DFT results

Crystal  Symmetry  Functional  Mean electron mass [m_e]
MnZrV2O6  P1  r2SCAN+U  6.20
KAgTiBr6  No. 163  r2SCAN+rVV10  4.60